a free-standing (111) film of 5 cation layers cut from cubic (Fm-3m) ZrO2 (with 2 H2O taken up on each face per 45 Å² cell) was studied in LDA on r2SCAN+rVV10 geometries (remark: not checked against measurements; the film left that phase as it relaxed, and what it became depends on the search), where its surface excess energy per unit area relative to the parent crystal and gaseous H$_{2}$O at 0 K, averaged over both sides equals 0.123 J m-2 and its relative energy ΔE taking the bulk m-phase (P21/c) and isolated H$_{2}$O at 0 K as zero equals 129.1 meV per cation.
Within r2SCAN on r2SCAN+rVV10 geometries, a free-standing Hf$_{0.5}$Zr$_{0.5}$O$_{2}$ slab (parent phase: polar orthorhombic Pca21, orientation: (111), cation layers: 5) (4 HF adsorbed for every 45 Å² of each face, alternately stacked Hf and Zr planes, polar direction parallel to c) (remark: not checked against measurements; includes the effect of the field from its faces' net charge) is found to have a surface excess energy per unit area relative to the parent crystal and gaseous HF at 0 K, averaged over both sides of -0.892 J m-2, a relative energy ΔE taking the bulk m-phase (P21/c) and isolated HF at 0 K as zero of -198.2 meV per cation and a binding energy per adsorbed HF relative to the pristine film (negative for favorable binding) of -1.633 eV.
Within r2SCAN+rVV10, a free-standing HfO$_{2}$ slab (parent phase: polar orthorhombic Pca21, orientation: (001), cation layers: 6) (polar along c, each face with 1 NH in place of 1 O per 26 Å² surface cell, polarity labels refer to the as-cut slab) (remark: not checked against measurements; the film left that phase as it relaxed, and what it became depends on the search) is found to have an excess energy normalised to surface area, averaged over both sides, taking the crystal and free NH$_{3}$ and H$_{2}$O at 0 K as zero of 2.563 J m-2 and an E$_{rel}$ w.r.t. bulk monoclinic P21/c, NH$_{3}$(g) and H$_{2}$O(g) at 0 K of 743.2 meV per cation.